monolayer HfSeS stacked on monolayer Mo₀.₅W₀.₅S₂
functional: HSE06 with r²SCAN's spin-orbit shift
theoretical band gap of Mo₀.₅W₀.₅S₂: 2.05 eV
theoretical band gap of HfSeS: 1.41 eV

full-Heusler Co₂MnAl(110) covered by cubic Co₂MnSi(110)
functional: r²SCAN+rVV10
shortest interatomic distance across the interface: 2.36 Å
contact potential difference (CPD): -0.0481 eV

face-centered cubic Al(100) covered by FeB-type TiB(001), coincidence cell 2
functional: r²SCAN+rVV10
work of separation per unit area: 3.32 J/m2
shortest interatomic distance across the interface: 2.19 Å
contact potential difference (CPD): -0.684 eV

monoclinic MgGeO₃(110) covered by chalcopyrite MgGeP₂(101)
functional: r²SCAN+rVV10
work of separation per unit area: 0.926 J/m2
shortest interatomic distance across the interface: 1.99 Å
interface dipole Δ: 0.770 eV

trigonal HfS₂(0001) contacted by A15 W(111)
functional: r²SCAN+rVV10 with HSE06 band edges
remark: this method failed a lab check: a barrier's change between two metals on one substrate
n-type SBH: 0.296 eV
p-type SBH: 1.55 eV

Fm-3m Co2FeAl(110) on Pm-3m SrTiO3(100), fit 3
functional: r²SCAN+rVV10
shortest interatomic distance across the interface: 1.91 Å
interface dipole Δ: 0.672 eV

Ni(111)–CaCO₃(101̄4) interface
functional: r²SCAN+rVV10 with HSE06 band edges
n-type SBH: 3.90 eV

Pnma TlAgTe(100) on Fd-3m C(100)
functional: r²SCAN+rVV10 with HSE06 band edges
valence band lineup (TlAgTe measured from C): 0.922 eV
conduction band lineup (TlAgTe measured from C): -3.50 eV

Ag(111)–CaO(001) interface
functional: r²SCAN+rVV10
interfacial separation: 2.83 Å

cubic C(110) covered by cubic ZrO₂(111), coincidence cell 2
functional: r²SCAN+rVV10
shortest interatomic distance across the interface: 1.41 Å

tetragonal SnO₂(100) covered by trigonal SrMg₂Bi₂(0001)
functional: r²SCAN+rVV10
work of separation per unit area: 1.19 J/m2
shortest interatomic distance across the interface: 1.90 Å
interface dipole Δ: -2.18 eV

tetragonal TmOI(001) covered by TiSi₂(111) [Fddd]
functional: r²SCAN+rVV10
shortest interatomic distance across the interface: 3.70 Å
interface dipole Δ: 0.272 eV